Calculated properties

formula  symmetry  system  method  remark  result
bilayer of GaSe-type GaInSe2 (Se-In-Ga-Se from the bottom) on GaSe-type GaInSe2 (Se-Ga-In-Se from the bottom) sliding from AbbA BccB to AbbA CaaC stacking  -  stacking listed bottom to top, anions in uppercase  optB86b-vdW  the same calculation in r2SCAN+rVV10 missed its lab check; sensitive to the choice of valence shells  shear soliton width (Frenkel-Kontorova model) 3.83 nm
threefold-coordinated Ge atom with one dangling bond and three Ge neighbours, near the interface between HfO2 and Ge(001)  -  0.7 Å into the Ge from interface 2, the lower (001) face of Ge against HfO2, total charge 0, reaction: Ge-H + H′2 → Ge-H′ + HH′  HISS + transition-state theory with a kT/h prefactor  one path at one site in one model; an end point may not be fully relaxed; more than one step, with one saddle converged; not checked against measurements  log10 of the backward rate constant in s⁻¹, including ZPE correction, at 125 °C -5.2; log10 of the backward rate constant in s⁻¹, including ZPE correction, at 400 °C 2.4
gallium nitride (GaN)  -  (Mn_Ga–Si_Ga) defect complex, charge 0, spin 5/2, about Cs symmetry, nucleus: Ga with 4 N at 1.90 to 2.03 Å, 3.17 Å from the atom with the most spin, mean of 2 alike  PBEsol on HSE06 geometries  the isotropic part lacks core polarization  A_iso(⁶⁹Ga) 12.8 MHz; Ga-69 dipolar hyperfine constant A_dip (A∥ = A_iso + 2A_dip) 0.65 MHz
AlI3 on Al/Co-terminated CoAl(110) with 3.3 preadsorbed CH2CHCH2 per nm²  -  slab area 0.91 × 10⁻¹⁴ cm² per cell  optB88-vdW//rev-vdW-DF2  the same calculation in rev-vdW-DF2 missed its lab check on clean surfaces; an adsorbate has partly split; it may split as it lands; a ligand has nearly left the adsorbed molecule  adsorption energy relative to that on the clean surface (positive = destabilized) 1.44 eV
gaseous Ru(CO)(tBu-dad)⁻  -  doublet, anion of: carbonyl(1,4-di-tert-butyl-1,4-diazabutadiene)ruthenium  ωB97X-D3(BJ)  -  ruthenium–carbon distance (centre to ligand) 1.834 Å; shortest centre–ligand Ru–N bond distance 1.970 Å; max. central atom-ligand distance d(Ru-N) 2.025 Å; smallest C–Ru–N valence angle 102 degrees; largest C–Ru–N bond angle 177 degrees; angle between two Ru–N bonds 82 degrees
monoclinic ZrO2  P2_1/c, #14  (C_O–Y_Zr) defect complex, ground-state configuration in each charge state  r2SCAN  the supercell may bias an open shell's anisotropy; not checked against measurements  min eig(P_ij), elastic dipole tensor, q = +2, E_F − E_VBM = 0 (positive for expansion) -1.9 eV; elastic dipole P_mid (intermediate eigenvalue, positive for outward expansion of the crystal), charge +2, E_F = VBM 9.4 eV; P_max(q = +2, E_F = E_VBM), largest eigenvalue of the elastic dipole tensor (positive = expansion) 11.0 eV
amorphous ternary oxide containing indium and gallium in a mole ratio of 1 to 5  -  O atom (bonded to 3 Ga; 2.73 Å from the defect) at an O vacancy (charge +2; the missing O was bonded to 4 Ga; nearest metals Ga at 2.1 Å, Ga at 2.3 Å, Ga at 2.4 Å, Ga at 2.7 Å and Ga at 3.1 Å)  HSE06 on r2SCAN geometries  such values missed their lab check; a learned potential made the glass; includes a lasting rearrangement of the glass  ¹⁷O QCC (C_Q) 7.03 MHz
magnesium oxide (MgO)  -  (Al_Mg–Li_Mg) defect complex, ground-state configuration in each charge state  HSE06  the supercell may bias an open shell's anisotropy; not checked against measurements  min eig(P_ij), elastic dipole tensor, q = +1, E_F − E_VBM = 0 (positive for expansion) -4.3 eV; elastic dipole P_mid (intermediate eigenvalue, positive for outward expansion of the crystal), charge +1, E_F = VBM -4.2 eV; P_max(q = +1, E_F = E_VBM), largest eigenvalue of the elastic dipole tensor (positive = expansion) -2.3 eV
uncharged 180° domain wall in an SnS-type monolayer of Sn2SSe (Sn and S above, Sn and Se below)  -  starting wall site a row with the metal on the upper side, wall density two per 6 cells  r2SCAN+rVV10  not checked against measurements; the wall may be at a saddle, and functionals differ widely  DW energy E_DW (negative if the striped state is preferred) 58.53 meV/Å; peak polar displacement between the walls normalised to that of the uniformly polarised layer 0.98
CoF2 bulk  P42/mnm  etch reaction CoF2(s) + CH4(g) → CoF(CH3)(g) + HF(g)  r2SCAN+rVV10  -  energy of the overall reaction per atom removed 4.65 eV
α-quartz SiO2  P3221  Zr on Si's site next to interstitial O, charge +1, spin 1/2, about C1 symmetry, nucleus: Si with 4 O at 1.60 to 1.62 Å, 3.61 Å from the atom with the most spin  r2SCAN on HSE06 geometries  the isotropic part lacks core polarization  A_iso(²⁹Si) 1.06 MHz; silicon-29 dipolar hyperfine coupling constant (A∥ − A_iso)/2 -0.30 MHz
amorphous ternary oxide containing indium and gallium in a mole ratio of 2 to 1  -  O atom (bonded to 2 In and 1 Ga at 1.83 to 2.16 Å), non-defective cell, melt-quench realization 5  r2SCAN  such values missed their lab check; a learned potential made the glass  ¹⁷O QCC (C_Q) 5.31 MHz; asymmetry parameter η of the electric field gradient tensor 0.81
reaction AlH3(N(CH3)3)* → AlH2(N(CH3)3)* + H* on Al/Ni-terminated NiAl(110) precovered with 3.0 (EtCp) per nm²  -  slab area 1.64 × 10⁻¹⁴ cm² per cell  harmonic transition-state theory on rev-vdW-DF2  this method missed its lab check on clean surfaces' barriers; any barrier to entering the layer is left out; may be too fast, as any rise to the separated fragments isn't counted  decadic logarithm of the reactive sticking coefficient at 300 °C in the absence of blocking by the layer 0.0
orthorhombic Hf0.5Zr0.5O2 between W(001) electrodes with 6.0 more O per nm²  -  O atom (bonded to 2 W at 2.03 to 2.45 Å and 2 Hf at 2.12 to 2.35 Å; 2.4 Å from the defect's centre; 1.7 Å into the orthorhombic Hf0.5Zr0.5O2 from the electrode's outer plane that the polarization points away from) at interstitial H (0.9 Å outside the electrode's outer plane that the polarization points away from) in a stack  LAK ΔSCF on r2SCAN geometries  atoms' shifts narrowly missed their lab check; one small model of the interface; the stack has a lower, rebuilt form; the oxide's binding energies are probably too high  O 1s XPS peak position in binding energy (E_F = 0, calibrated to one measured peak) 529.93 eV
F out-diffusion at the Mo(100) surface  -  F_sub → F_ads between lowest-energy sites, starting depth ≤ 2.15 Å, weakest-bound of 8 adatoms per cell (10.1 nm⁻²), the rest coadsorbed  rev-vdW-DF2 + harmonic transition-state theory  not checked against measurements; a lower route may have been missed; the saddle leads to a state with another adatom moved; almost no barrier, so only a formal rate  log₁₀ rate constant (s⁻¹) at 200 °C 12.9; log₁₀ rate constant (s⁻¹) at 300 °C 12.9; log₁₀ rate constant (s⁻¹) at 400 °C 12.9
amorphous ternary oxide containing indium and zinc in a mole ratio of 5 to 1  -  O atom (bonded to 3 In and 1 Zn; 3.70 Å from the defect) at an O vacancy (charge +2; the missing O was bonded to 2 In and 1 Zn; nearest metals Zn at 2.1 Å, In at 2.5 Å, In at 2.5 Å, Zn at 2.6 Å and In at 3.4 Å)  r2SCAN  not checked against measurements; a learned potential made the glass; without the cell's charged background, about 0.2 eV higher per unit of positive charge; with the core hole its sign may differ  initial-state contribution to the O 1s binding energy shift from the average over O atoms in the defect-free film -0.13 eV; initial-state O 1s core-level shift (CLS) from the same atom's binding energy in the pristine structure -0.31 eV
α-Al2O3(0001) hydroxylated to 15.3 bridging OH/nm²  -  reaction O-H* + (O)2Zr(NEtMe)2* → (O)3Zr(NEtMe)* + HNEtMe (later ligand exchange; following O-H* + Zr(NEtMe)4 → O-Zr(NEtMe)3* + HNEtMe and then O-H* + O-Zr(NEtMe)3* → (O)2Zr(NEtMe)2* + HNEtMe; the grafted Zr is bonded to two O and one OH of the surface), simulation box cross-sectional area: 1.37 nm2  RPBE//r2SCAN+rVV10  r2SCAN+rVV10 missed its lab check on barriers  activation energy E_a 0.13 eV; reverse energy barrier from the product state before desorption 0.79 eV; effective activation barrier E_eff (maximum height of any state above any preceding state, desorption included) 0.13 eV
H diffusion along the coincidence interface of Ru(0001) with Ta-terminated WC-type TaN(0001)  -  near-coincidence 16:13 cell, rotated through 13.9°, TaN layer under 2.2% and 2.2% in-plane strain  PBEsol  the same calculation in r2SCAN missed its lab check; an idealized interface  activation energy for diffusion along [2-1-10] (including any defect formation energy) 0.82 eV; activation energy for diffusion along [01-10] (including any defect formation energy) 0.82 eV; activation energy difference relative to bulk diffusion, along the easiest direction 0.24 eV; lowest grain-boundary diffusion activation energy relative to bulk, including the segregation energy -0.19 eV
zinc-blende GaP  F-43m  Sn on P's site, charge +1, spin 1, about C3v symmetry, nucleus: P with 4 Ga at 2.35 to 2.36 Å, 7.72 Å from the atom with the most spin, mean of 6 alike  HSE06  the ground state is unsure  N↑ − N↓ in the atom's Voronoi cell 0.021 electrons; site-projected net spin of s character (PAW sphere) 0.001 electrons; net p-electron spin within the atom's projector augmented-wave sphere 0.014 electrons
non-crystalline In–Ga–Zn oxide with [In]:[Ga]:[Zn] = 2:1:1  -  H atom (neighbours Zn at 1.68 Å (which has 3 O), Zn at 1.77 Å (3 O), In at 2.44 Å (4 O); nearest O at 2.59 and 2.69 Å) at an O vacancy with one H 2.0 Å away (charge 0; as H on metal; the missing O was bonded to 1 In, 1 Ga and 1 Zn; the metals nearest to the vacant site are Ga at 1.7 Å, In at 2.3 Å, Zn at 2.6 Å, Zn at 2.9 Å and Ga at 3.4 Å)  HSE06 on r2SCAN geometries  a learned potential made the glass; this form is never the stable one in HSE06  spin-up minus spin-down s-electron count in the atomic PAW sphere 0.021 electrons
hafnium zirconium oxide (HfZrO4)  Pc, #7  (Si_Hf–W_Hf) defect complex, polar orthorhombic phase, Hf and Zr in alternate (001) planes, charge 0, spin 1, about C1 symmetry, nucleus: Zr with 7 O at 2.06 to 2.26 Å, 3.35 Å from the atom with the most spin  PBEsol on HSE06 geometries  -  N↑ − N↓ in the atom's Voronoi cell 0.016 electrons
monoclinic HfO2  -  Mo_i  DD-RSH-CAM  a lower state may be missing; this method missed its lab check  minimum stable charge state -2 e
a regular Zn atom (as a self-trapping site) near the interface of amorphous HfO2 on amorphous InGaZn4O7  -  6.8 Å into the amorphous InGaZn4O7 from interface 1, at a site bonded to 4 O, Fermi level at the VBM of amorphous InGaZn4O7  HISS  one site in one model; not checked against measurements  ΔE_f for charge 0 relative to the neutral site as built 0.00 eV
bare Ir(111) surface  -  C atom (in C2CoNO3; bonded to O and Co) of reacted Co(CO)3(NO) (split into C2CoNO3 (on Ir) and CO (on Ir)), at a coverage of 0.98/nm²  PBEsol ΔSCF on r2SCAN+rVV10 geometries  its lab check passed, but had no case like this; other products may be lower  C 1s core-level binding energy (CLBE, Fermi-level reference, aligned to one measured peak) 285.59 eV
antiparallel bilayer of CdI2-type ZnCl2 on PtS2 midway between AbC AcB and AbC BaC stacking  -  stacking written from the bottom layer up, anion sites capitalized, lattice mismatch fully accommodated by strain  HSE06-D3(BJ) on r2SCAN+rVV10 geometries  not checked against measurements; sensitive to the layer spacing, which this method didn't relax  E_tot − E_tot(AbC AcB stacking) 16.97 meV per unit cell
bare Al(111)  -  ordered monolayer of the phosphonic acid C12H24F3O3P (R-PO(OH)2 → RPO3H* + ½ H2, R = 12,12,12-trifluorododecyl), 4.15 molecules per nm², 2 per cell  optB88-vdW on rev-vdW-DF2 geometries  not checked against measurements; a thicker slab binds a little more weakly  energy change per molecule on reaction of the gas with the uncoated surface (negative if energy is released) -4.06 eV
porous organosilicate glass (SiCOH) with two methyl groups to three Si (modelled as Si27C18O45H54)  -  reaction Si-O + H2S → Si-SH + H-O of one molecule with one Si-O bond, at one 1.62 Å bond picked as typical, with the attacked Si bonded to 3 O and 1 C, and the leaving O to 2 Si at an angle of 141° to the bond  r2SCAN+rVV10  the glass is a bond-switching model  theoretical Γ-point band gap of the cell before the molecule is introduced 6.33 eV; theoretical Γ–Γ gap of the periodic cell at the reactant-complex geometry 5.02 eV; theoretical supercell bandgap at the Γ point in the transition state 4.71 eV; theoretical HOMO–LUMO gap of the product cell at Γ 5.23 eV
reaction Ru(cymene)(chd)* → Ru(cymene)* + chd* on Ru(10-15) precovered with 5.9 CO per nm²  -  1.69 nm² cell, chd: 1,3-cyclohexadiene, cymene: p-cymene  optB88-vdW//rev-vdW-DF2  the same calculation in rev-vdW-DF2 missed its lab check on clean surfaces' barriers  difference in gas-referenced transition-state energy between the covered and clean surfaces (covered − clean) 1.45 eV
RuO4 adsorbed on Si(100)-(2×1), with one F on each dimer atom  -  coverage 0.85 per nm², reacted: split into RuO2 (on Si) and 2 × O (on Si), 2 Ru-O bonds opened  HSE06-D3//r2SCAN+rVV10  not checked against measurements; other products may be lower  adsorption energy of the reacted state relative to the gas-phase molecule (negative if exothermic) -8.28 eV
amorphous ternary oxide containing indium and zinc in a mole ratio of 1 to 2  -  H atom (neighbours Zn at 1.64 Å (which has 3 O), In at 2.18 Å (5 O); nearest O at 2.56 and 2.60 Å) at interstitial H (charge -1; as H on metal; nearest metals Zn at 1.6 Å, In at 2.2 Å, Zn at 2.4 Å, Zn at 3.1 Å and In at 3.3 Å)  HSE06 on r2SCAN geometries  such values missed their lab check, which had only other elements; a learned potential made the glass; usually not the lowest form at this charge  electric quadrupole coupling constant C_Q of the ²H nucleus 0.043 MHz; asymmetry parameter η of the electric field gradient tensor 0.41
H(ads) on Rh(100)  -  -  rev-vdW-DF2  this method missed its lab check  formation energy with H2(g) as the reference state -0.52 eV
gaseous NsBu2  -  name: di-sec-butylaminyl radical  binary-encounter-Bethe (BEB) theory on G0W0 levels//ωB97X-D3(BJ)  not checked against measurements  total ionization cross section at an incident electron energy of 70 eV 25.6 Å²; total ionization cross section at an incident electron energy of 100 eV 24.9 Å²; total ionization cross section at an incident electron energy of 200 eV 19.6 Å²; total ionization cross section at an incident electron energy of 500 eV 11.4 Å²; total ionization cross section at an incident electron energy of 1000 eV 6.91 Å²